First-principles data

Crystal	Space group	System	Method	Remark	Result	observed
hexagonal WCoP$_2$	P6$_3$/mmc, No. 194	-	r2SCAN meta-GGA	-	thermal pressure at 300 K (a) 4.0 MPa/K; thermal pressure at 300 K (b) 4.0 MPa/K; thermal pressure at 300 K (c) 5.4 MPa/K	-
orthorhombic BaSrGa$_4$O$_8$	Imm2, No. 44	-	r2SCAN meta-GGA	-	refractive indices for light polarised (along a) 1.782; refractive indices for light polarised (along b) 1.824; refractive indices for light polarised (along c) 1.808	-
tetragonal Pd$_5$InSe	P4/mmm, No. 123	-	r2SCAN meta-GGA	-	phonon-limited resistivity at 300 K 32 μΩ cm	-
BaMgGe	P4/nmm	-	r2SCAN meta-GGA	-	vibrational free energy (50 K) 25 meV/atom; vibrational free energy (100 K) 19 meV/atom; vibrational free energy (200 K) -4 meV/atom; vibrational free energy (298 K) -39 meV/atom; vibrational free energy (600 K) -191 meV/atom; vibrational free energy (1000 K) -451 meV/atom	-
cubic zinc(II) sulfate	F-43m, No. 216	-	HSE06 hybrid DFT	-	electronic permittivity 1.94; refractive index 1.39; birefringence 0.000; reflectance below the gap 0.027; electronic polarisability 6.72 Å³ per formula unit	ZnSO4 (Pnma): refractive index 1.658 (298 K)
BaSrCaWO6	P-1	holes	HSE06 with spin–orbit coupling	The holes are so heavy that they may hop rather than move in bands, which the calculation assumes	Seebeck coefficient at 900 K (doping 1e+18 per cm³) 893 μV/K; Seebeck coefficient at 900 K (doping 1e+19 per cm³) 695 μV/K; Seebeck coefficient at 900 K (doping 1e+20 per cm³) 497 μV/K; Seebeck coefficient at 900 K (doping 1e+21 per cm³) 299 μV/K	-
orthorhombic Ir$_2$Si	Pnma, No. 62	for T = 300 K	r2SCAN meta-GGA	metallic, and in good metals electrons carry most of the heat; the lattice part leaves out scattering by electrons, so may be too high	electronic thermal conductivity by Wiedemann Franz at 300 K 16 W/(m K); lattice thermal conductivity 5.9 W/(m K); isotopically pure lattice thermal conductivity 5.9 W/(m K); lattice thermal conductivity in 100 nm grains 4.3 W/(m K); lattice thermal diffusivity 2.1 mm²/s; isochoric heat capacity 2.81 MJ/(m³ K); heat capacity weighted anharmonic linewidth percent of frequency 1.5	-
orthorhombic CuGeON	Pmc2$_1$, No. 26	for T = 300 K	r2SCAN meta-GGA	-	lattice thermal conductivity within one 100 nm grain (a) 15 W/(m K); lattice thermal conductivity within one 100 nm grain (b) 9.3 W/(m K); lattice thermal conductivity within one 100 nm grain (c) 14 W/(m K)	-